Computed values

HSE06+D3(BJ) run on (V_O + 2H) defect near the interface of amorphous HfO2 with a MoS2 monolayer, 1.1 Å from interface 1 on the amorphous HfO2 side (remark: one site in one model) finished: total spin magnetization in charge state +2 = 0.00 Bohr magnetons
ωB97M-V/SMD//B3LYP-D4 run on Si-N bond breaking in silicon nitride (modeled by the cluster Si(NHSiH3)2(NH2)-NH2) by an aqueous etchant of HF plus H3PO4, associative alternative to the most favorable pathway found, 1 M etchant as a preformed complex, 3 added explicit waters (remark: this method missed its lab check; ωB97M-V's Si-N barriers are far below those from measured etch rates) finished: free energy of activation ΔG_act (25 °C, max. rise from reactants or any prior minimum) = 41.3 kJ mol⁻¹
PBEsol run on CuInP2S6-type monolayer of CuGaP2S6, relaxed from a polar start, dipole up (remark: not checked against measurements; another form is lower than the polar one) finished: E_VBM − E_vac (top side) = -5.766 eV, CBM vs. vacuum (top surface) = -4.177 eV
HSE06 on r2SCAN+rVV10 geometries run on Ga-doped monoclinic ZrO2 (P21/c) with Ga on 6.25% of cation sites and charge-compensating vacancies on 1.56% of O sites, coherent with the (001) plane of the polar phase at +3% biaxial strain, in its own most stable orientation, one SQS supercell (Zr30Ga2O63) (remark: not checked against measurements; the polar phase is strongly distorted) finished: total energy relative to the ferroelectric orthorhombic (Pca2_1) film = -113.4 meV per formula unit
r2SCAN+rVV10 run on antipolar Pbca phase of ZrO2 with La substituted on 12.5% of the cation sites and 3.12% of the O sites vacant for charge compensation, coherent with the (001) plane of the polar phase at 0% biaxial strain, in its own most stable orientation, one SQS supercell (Zr28La4O62) finished: volume per cation = 35.13 Å3, mean biaxial stress (tension positive) = 0.8 GPa
HSE06 at r2SCAN's lattice run on α-aluminum oxide in R-3c, no. 167, defect pair of C at the Al position and Ga at the Al position, charge +2, C1 symmetry, local vibrational mode: the 2nd highest of 3 (remark: its lab check passed, but had no case like this) finished: harmonic wavenumber ν̃ = 1425 1/cm
DD-PBE0 on HSE06 geometries run on carbon in Fd-3m, no. 227, Mg-vacancy complex, q = -2, S = 1, approximate D_3d symmetry finished: combined contribution of all carbon atoms to the net spin magnetisation = 1.95 electrons, combined contribution of all magnesium atoms to the net spin magnetisation = 0.05 electrons
PBEsol ΔSCF on r2SCAN+rVV10 geometries run on beta-Ga2O3 (010) (clean surface), F atom (bonded to Ga of the surface) of reacted MoF6 (split into F4Mo (on Ga and O) and 2 × F (on Ga)), θ = 0.73 nm⁻² (remark: its lab check passed, but had no case like this; the surface is metastable, as it has a lower form; other products may be lower) finished: F 1s binding energy (referenced to the vacuum level of the adsorbate-free surface, calibrated to one measured line) = 689.53 eV
HSE06 run on dangling bond on a Ga atom back-bonded to two As and one O, near the interface between Al2O3 and GaAs(001) terminated by Ga, 0.8 Å into the GaAs from interface 1, the upper cation-terminated (001) face of GaAs against Al2O3, total charge 0, reaction: among the atoms of Ga-H + HF, a step that breaks Ga-H, Al-O, Al-O, O-Al and F-H and forms Ga-O, O-Al, O-Al, Al-F, Al-F, Al-O, Al-O and H-H (remark: one path at one site in one model; the start was held apart, and is no minimum; the products have a lower arrangement; not checked against measurements) finished: energy of reaction (final minus initial state) = -1.22 eV
HISS run on cubic yttria, Mn at the Y position, Y site in a shell of 6 O, mean radius 2.28 Å, charge states 0 and -1 with net moments of 4 μB and 5 μB respectively (remark: such values missed their lab check) finished: vertical emission energy for radiative electron capture at charge state 0 = 1.35 eV, vertical absorption energy for exciting an electron from the defect at charge -1 to the conduction band = 5.20 eV
HSE06 run on Al on W's site beside a vacancy of Se in free-standing monolayer 2H-WSe2 (remark: such sites, shapes and spins missed their lab check) finished: N_↑ − N_↓ (q = +1) = 0.0 Bohr magnetons, nearest-neighbour Al–Se distance in charge state +1 = 2.41 Å, Al Bader charge, charge state +1 = 2.20 e, N_↑ − N_↓ (q = 0) = 1 Bohr magnetons, nearest-neighbour Al–Se distance in charge state 0 = 2.42 Å, Al Bader charge, charge state 0 = 2.22 e
PBEsol on HSE06 geometries run on gallium arsenide, defect pair of C at the As position and a Ga antisite on the As site, charge 0, spin 1/2, about Cs symmetry, nucleus: Ga with 3 Ga at 2.38 to 2.52 Å, part of the defect and with the most spin (remark: probably depends on the cell's size; the isotropic part lacks core polarization) finished: A_iso(⁶⁹Ga) = -30.1 MHz, Ga-69 dipolar hyperfine constant A_dip (A∥ = A_iso + 2A_dip) = 60.9 MHz